First-principles data

Crystal  Case  Functional  Remark  Result
a-GaZnO (Ga:Zn = 1:2)  Zn atom (neighbours O at 1.87, 1.93, 2.04 and 2.14 Å; nearest metal Ga at 2.83 Å; 2.54 Å from the defect) at an O vacancy (charge +2; the missing O was bonded to 1 Ga and 2 Zn; nearest metals Zn at 2.1 Å, Ga at 2.5 Å, Zn at 2.5 Å, Ga at 2.6 Å and Ga at 3.7 Å)  DFT (r2SCAN)  not checked against measurements; a learned potential made the glass; without the cell's charged background, about 0.2 eV higher per unit of positive charge; with the core hole its sign may differ  initial-state contribution to the Zn 1s binding energy shift from the average over Zn atoms in the defect-free film 0.51 eV; Zn 1s binding energy shift in the initial-state approximation, relative to the same atom without the defect 0.58 eV
amorphous oxide with a metal composition of In:Ga:Zn = 2:1:1  Zn atom (bonded to 4 O; 2.56 Å from the defect) at interstitial H (charge -1; as a hydroxyl; nearest metals Zn at 2.5 Å, Zn at 2.6 Å, In at 2.6 Å, In at 2.8 Å and Ga at 2.8 Å)  DFT (r2SCAN)  not checked against measurements; a learned potential made the glass; metals trap two of the electrons, and in HSE06 such forms are almost never as stable as charge +1; includes a lasting rearrangement of the glass; without the cell's charged background, about 0.2 eV higher per unit of positive charge; with the core hole its sign may differ  initial-state contribution to the Zn 1s binding energy shift from the average over Zn atoms in the defect-free film -0.33 eV; Zn 1s binding energy shift in the initial-state approximation, relative to the same atom without the defect -0.59 eV
a-InGaZnO4 cooled at a rate of 3 × 10¹² K/s  Zn atom (neighbours O at 1.95, 1.99, 2.03 and 2.04 Å; nearest metal Zn at 2.95 Å; 2.43 Å from the defect) at interstitial H (charge +1; as a hydroxyl; nearest metals Ga at 2.3 Å, Zn at 2.4 Å, Zn at 2.5 Å, Ga at 2.6 Å and Zn at 3.2 Å)  DFT (r2SCAN)  not checked against measurements; a learned potential made the glass; without the cell's charged background, about 0.2 eV higher per unit of positive charge; with the core hole its sign may differ  initial-state contribution to the Zn 1s binding energy shift from the average over Zn atoms in the defect-free film 0.41 eV; Zn 1s binding energy shift in the initial-state approximation, relative to the same atom without the defect 0.32 eV
a-InZnO (In:Zn = 1:1)  Zn atom (bonded to 5 O; 2.75 Å from the defect) at an O vacancy holding one H (charge +1; as H on metal; the missing O was bonded to 3 In and 1 Zn; nearest metals Zn at 1.9 Å, In at 2.2 Å, In at 2.6 Å, In at 2.7 Å and Zn at 2.7 Å)  DFT (r2SCAN)  not checked against measurements; a learned potential made the glass; without the cell's charged background, about 0.2 eV higher per unit of positive charge; with the core hole its sign may differ  initial-state contribution to the Zn 1s binding energy shift from the average over Zn atoms in the defect-free film -0.21 eV; Zn 1s binding energy shift in the initial-state approximation, relative to the same atom without the defect 0.16 eV
a-GaZnO (Ga:Zn = 1:1)  Zn atom (neighbours O at 1.87, 1.95, 1.96 and 1.97 Å; nearest metal Zn at 3.02 Å), pristine, quenched model 1  DFT (r2SCAN)  not checked against measurements; a learned potential made the glass  initial-state contribution to the Zn 1s binding energy shift from the average over Zn atoms in the defect-free film -0.34 eV
amorphous oxide with a metal composition of In:Ga:Zn = 2:2:1  Zn atom (bonded to 4 O; 3.22 Å from the defect) at interstitial H (charge -1; as a hydroxyl; nearest metals Ga at 2.3 Å, In at 2.5 Å, In at 2.7 Å, In at 2.9 Å and Zn at 3.2 Å)  DFT (r2SCAN)  not checked against measurements; a learned potential made the glass; metals trap two of the electrons, and in HSE06 such forms are almost never as stable as charge +1; without the cell's charged background, about 0.2 eV higher per unit of positive charge; with the core hole its sign may differ  initial-state contribution to the Zn 1s binding energy shift from the average over Zn atoms in the defect-free film 0.16 eV; Zn 1s binding energy shift in the initial-state approximation, relative to the same atom without the defect 0.34 eV
amorphous In-Ga-Zn oxide (In:Ga:Zn = 1:3:6)  Zn atom (with a share of the trapped electrons; neighbours O at 1.95, 2.00 and 2.02 Å; nearest metal Zn at 2.62 Å; 1.8 Å from the defect) at an O vacancy (charge 0; the missing O was bonded to 4 Zn; nearest metals Zn at 1.6 Å, Zn at 1.7 Å, Zn at 1.8 Å, Zn at 1.9 Å and Zn at 2.7 Å)  DFT (r2SCAN)  not checked against measurements; a learned potential made the glass; with the core hole its sign may differ  initial-state contribution to the Zn 1s binding energy shift from the average over Zn atoms in the defect-free film 0.99 eV; Zn 1s binding energy shift in the initial-state approximation, relative to the same atom without the defect 0.95 eV
amorphous oxide with a metal composition of In:Ga:Zn = 5:1:3  Zn atom (bonded to 4 O; 3.97 Å from the defect) at an O vacancy holding two H (charge 0; as two H on metals; the missing O was bonded to 3 In and 1 Zn; nearest metals In at 2.0 Å, In at 2.5 Å, Zn at 2.5 Å, In at 2.7 Å and In at 2.8 Å)  DFT (r2SCAN)  not checked against measurements; a learned potential made the glass; includes a lasting rearrangement of the glass; with the core hole its sign may differ  initial-state contribution to the Zn 1s binding energy shift from the average over Zn atoms in the defect-free film 0.26 eV; Zn 1s binding energy shift in the initial-state approximation, relative to the same atom without the defect 0.24 eV
amorphous oxide with a metal composition of In:Ga:Zn = 3:1:2  Zn atom (bonded to 4 O; 3.41 Å from the defect) at an O vacancy holding one H (charge +1; as H on metal; the missing O was bonded to 1 In and 3 Zn; nearest metals Zn at 2.0 Å, In at 2.1 Å, Zn at 2.4 Å, Zn at 2.5 Å and Zn at 3.4 Å)  DFT (r2SCAN)  not checked against measurements; a learned potential made the glass; without the cell's charged background, about 0.2 eV higher per unit of positive charge; with the core hole its sign may differ  initial-state contribution to the Zn 1s binding energy shift from the average over Zn atoms in the defect-free film 0.11 eV; Zn 1s binding energy shift in the initial-state approximation, relative to the same atom without the defect 0.00 eV
amorphous In-Ga-Zn oxide (In:Ga:Zn = 1:1:2)  Zn atom (bonded to 4 O; 3.75 Å from the defect) at an O vacancy (charge 0; the missing O was bonded to 1 Ga and 2 Zn; nearest metals Ga at 1.5 Å, Zn at 1.6 Å, Zn at 1.7 Å, Zn at 3.2 Å and Ga at 3.3 Å)  DFT (r2SCAN)  not checked against measurements; a learned potential made the glass; with the core hole its sign may differ  initial-state contribution to the Zn 1s binding energy shift from the average over Zn atoms in the defect-free film 0.37 eV; Zn 1s binding energy shift in the initial-state approximation, relative to the same atom without the defect 0.14 eV
a-GaZnO (Ga:Zn = 2:1)  Zn atom (bonded to 4 O; to 5 O without the defect; 3.13 Å from the defect) at an O vacancy holding one H (charge -1; as H on metal; the missing O was bonded to 2 Ga and 2 Zn; nearest metals Ga at 1.1 Å, Ga at 1.7 Å, Zn at 2.5 Å, Ga at 3.2 Å and Zn at 3.4 Å)  DFT (r2SCAN)  not checked against measurements; a learned potential made the glass; metals trap two of the electrons, and in HSE06 such forms are almost never as stable as charge +1; includes a lasting rearrangement of the glass; without the cell's charged background, about 0.2 eV higher per unit of positive charge; with the core hole its sign may differ  initial-state contribution to the Zn 1s binding energy shift from the average over Zn atoms in the defect-free film -0.49 eV; Zn 1s binding energy shift in the initial-state approximation, relative to the same atom without the defect -0.07 eV
amorphous oxide with a metal composition of In:Ga:Zn = 4:2:3  Zn atom (bonded to 4 O; 2.97 Å from the defect) at interstitial H (charge -1; as a hydroxyl; nearest metals Zn at 2.4 Å, Ga at 2.5 Å, Zn at 3.0 Å, In at 3.2 Å and Ga at 3.3 Å)  DFT (r2SCAN)  not checked against measurements; a learned potential made the glass; it may ionize in a larger cell; metals trap two of the electrons, and in HSE06 such forms are almost never as stable as charge +1; includes a lasting rearrangement of the glass; without the cell's charged background, about 0.2 eV higher per unit of positive charge; with the core hole its sign may differ  initial-state contribution to the Zn 1s binding energy shift from the average over Zn atoms in the defect-free film -0.26 eV; Zn 1s binding energy shift in the initial-state approximation, relative to the same atom without the defect -0.17 eV